Calculated properties

[r²SCAN] Al2GaNi2 [P-3m1], (02-21) facet, no spin: work function = 4.28 eV
[r²SCAN] Ta4SiB [P4/mcc], (112) facet: work function = 3.77 eV
[r²SCAN] Nb2BN [Cmcm], (010) facet: work function = 2.85 eV
[r²SCAN] La3HgO2 [C2/m], (201) surface: work function = 2.91 eV
[r²SCAN] Sc8C3N [R-3m], (0001) facet: work function = 4.29 eV
[r²SCAN] LiHfAu4 [C2/m], (10-1) surface: work function = 4.12 eV
[r²SCAN] InMgDy3 [Cmcm], (001) facet: work function = 3.45 eV
[r²SCAN] GaFe4Mn [P-1], (01-1) facet: work function = 4.20 eV
[r²SCAN] Zr4FeN2 [Cmcm], (023) surface: work function = 3.63 eV
[r2SCAN+rVV10] Sn2CdSb2 [R-3m], (01-15) facet: work function = 4.31 eV
[r²SCAN] hafnium monosilicide (HfSi) [Cmcm], (010) facet: work function = 4.51 eV
[r²SCAN] ZnNb4Si [P4/mcc], (100) facet: work function = 4.05 eV